Within WC, neutral antisite Ge on the Si sublattice in Ge2SiC (space group P-4m2) (32-atom cell, from the pure elements) (remark: doubtful: it includes the strain energy of another functional's geometry) is found to have a formation energy E_f of 0.14 eV. A neutral vacancy on the Sb sublattice (site 1 of 6) in InGa4AlSb6 (space group P3m1) (36-atom cell, from the pure elements) was studied in PBE (remark: doubtful), where its formation energy E_f equals 2.60 eV. A neutral vacancy on the Si sublattice (site 1 of 2) in MoSiC2 (space group P3m1) (32-atom cell, from the pure elements) was studied in r2SCAN, where its formation energy E_f equals 5.52 eV. Within SevenNet-l3i5 (machine-learned potential), a neutral vacancy on the In sublattice (11-fold site) in In2Bi (space group P-6m2) (27-atom cell, Bi-rich) is found to have a formation energy E_f of 0.36 eV.